DFT results

cubic perovskite MgAgF3 [Pm-3m, cubic]
functional: HSE06 hybrid DFT
calculated smallest direct gap: 4.95 eV

CdSiSb2 [I-42d, tetragonal]
functional: HSE06 hybrid DFT
calculated smallest direct gap: 0.94 eV

IrBiSe [P213, cubic]
functional: HSE06 hybrid DFT
calculated smallest direct gap: 1.62 eV

In2Zn3CdAg2S8 [P1, triclinic]
functional: HSE06 hybrid DFT
calculated smallest direct gap: 2.16 eV